Calculated properties

formula, symmetry, case, functional, electron affinity [eV]
monoclinic Ag2Al2SeS3 (20-1), C2, "outermost layer S, subsurface Al, from the bulk band edges", DFT-r2SCAN, 4.1
monoclinic LiNb13O33 (001), C2/m, "outermost layer a half layer of LiO2, subsurface Nb, from the bulk band edges", DFT-HSE06, 2.5